## Al2YS3 in P-3m1
DFT-r2SCAN results
softest optical mode frequency at q = 0 (negative if unstable): 114.4 cm^-1

## BSF in P21/m
HSE06+D3 results
softest optical mode frequency at q = 0 (negative if unstable): 68.80 cm^-1

## D022 Ni3W
DFT-r2SCAN results
softest optical mode frequency at q = 0 (negative if unstable): 182.5 cm^-1

## Cu2KRbSe2 in P-3m1
DFT-PBEsol results
softest optical mode frequency at q = 0 (negative if unstable): 48.56 cm^-1
orientation-averaged phonon thermal conductivity at 300 K: 2.565 W/m-K
lattice thermal conductivity perpendicular to the c axis at 300 K: 3.259 W/m-K
lattice contribution to the c-axis thermal conductivity at 300 K: 1.177 W/m-K
κ_l,avg (300 K, no isotope scattering): 2.595 W/m-K

## MoPd3 in R-3m
EAM (force field) results
softest optical mode frequency at q = 0 (negative if unstable): 52.74 cm^-1

## SrBa3N4I2 in P1
PET-OMat-S (machine-learned potential) results
softest optical mode frequency at q = 0 (negative if unstable): 52.31 cm^-1

## Hf3N4 in C2/m
DFT-r2SCAN results
softest optical mode frequency at q = 0 (negative if unstable): 87.22 cm^-1
orientation-averaged phonon thermal conductivity at 300 K: 13.89 W/m-K
κ_l,avg (300 K, no isotope scattering): 13.98 W/m-K

## RbHS (rubidium bisulfide) in P21/m, lattice fixed to that of CsHS
DFT-PBEsol results
softest optical mode frequency at q = 0 (negative if unstable): 35.36 cm^-1
average electronic part of the relative permittivity: 2.708
isotropically averaged refractive index n(λ → ∞): 1.646

## ScGe2 (scandium digermanide) in Cmcm, +2% biaxial (001) strain at constant perpendicular cell length
DFT-HSE06 results
softest optical mode frequency at q = 0 (negative if unstable): 79.46 cm^-1

## AuCN (aurous cyanide) in R3m
PBEsol+D3(BJ) results
remark: doubtful: it relaxed to a cell whose proportions differ from the given one's by over 8%
softest optical mode frequency at q = 0 (negative if unstable): 235.1 cm^-1

## Sc2Ni2Ge in Immm, +3% biaxial strain in the (010) plane
DFT-HSE06 results
softest optical mode frequency at q = 0 (negative if unstable): 119.0 cm^-1

## AlScY2N4 in Pmmm
DFT-PBEsol results
softest optical mode frequency at q = 0 (negative if unstable): -293.6 cm^-1

## GaCu2 in P-3m1
DFT-HSE06 results
softest optical mode frequency at q = 0 (negative if unstable): 65.20 cm^-1

## Al2GaScN4 in Cmmm, -0.75% [100] uniaxial strain
PET-OMAD-S (machine-learned potential) results
softest optical mode frequency at q = 0 (negative if unstable): 193.1 cm^-1

## ZnNbPt2 in P4/mmm, on the lattice of MgNbPt2
PET-OMAD-S (machine-learned potential) results
softest optical mode frequency at q = 0 (negative if unstable): 78.04 cm^-1

## Sr2PdAgP2 in P-6m2
PET-OMat-S (machine-learned potential) results
softest optical mode frequency at q = 0 (negative if unstable): 67.78 cm^-1

## Rh7W in Fm-3m
GFN1-xTB (tight binding) results
softest optical mode frequency at q = 0 (negative if unstable): 93.62 cm^-1

## NiLaAs in P63/mmc
DFT-PBEsol results
softest optical mode frequency at q = 0 (negative if unstable): 65.26 cm^-1

## Cu3Si2 in R-3m
PET-OMAD-S (machine-learned potential) results
softest optical mode frequency at q = 0 (negative if unstable): 89.36 cm^-1

## Ba3P2O2Se6 in P-3m1, under biaxial strain of -0.75% in the (0001) plane
DFT-r2SCAN results
softest optical mode frequency at q = 0 (negative if unstable): -27.77 cm^-1
average electronic part of the relative permittivity: 4.670
isotropically averaged refractive index n(λ → ∞): 2.161

## In2Ru3W in P4/mmm
PET-OMat-S (machine-learned potential) results
softest optical mode frequency at q = 0 (negative if unstable): 76.53 cm^-1

## cubic calcium titanium trioxide
DFT-HSE06 results
softest optical mode frequency at q = 0 (negative if unstable): -126.1 cm^-1

## HfTaZn in Fmmm
MACE-MPA-0 (machine-learned potential) results
softest optical mode frequency at q = 0 (negative if unstable): 41.61 cm^-1

## InLaSe3 in Pnma, lattice fixed to that of LaLuSe3
DFT-PBEsol results
softest optical mode frequency at q = 0 (negative if unstable): 28.34 cm^-1

## AgPd2Lu in P4/mmm, lattice fixed to that of ScPd2Ag
DFT-PBEsol results
softest optical mode frequency at q = 0 (negative if unstable): 124.6 cm^-1

## β-HgS in F-43m, +1% uniaxial strain along [001], other dimensions held
optPBE-vdW results
softest optical mode frequency at q = 0 (negative if unstable): 145.4 cm^-1

## Rb2LiIrCl6 in I4/m
HSE12s results
remark: doubtful
softest optical mode frequency at q = 0 (negative if unstable): 19.46 cm^-1

## MoTi2C in C2/m
rev-vdW-DF2 results
softest optical mode frequency at q = 0 (negative if unstable): 121.5 cm^-1

## TiNbSi2 in Amm2
DFT-HSE06 results
softest optical mode frequency at q = 0 (negative if unstable): 173.4 cm^-1

## V2NiCu in P4/mmm
MACE-MPA-0 (machine-learned potential) results
softest optical mode frequency at q = 0 (negative if unstable): 116.5 cm^-1

## normal spinel copper(II) gallate
DFT-PBEsol results
softest optical mode frequency at q = 0 (negative if unstable): 122.9 cm^-1

## PdMoZr2 in P4/mmm, lattice fixed to that of Ta2MoPd
DFT-PBEsol results
softest optical mode frequency at q = 0 (negative if unstable): 118.4 cm^-1
basal-plane ρ_e-ph at 300 K: 23.23 uOhm cm
c-axis resistivity due to electron-phonon scattering at 300 K: 21.28 uOhm cm
electron-phonon coupling constant λ: 0.445
300 K electron mean free path: 6.982 nm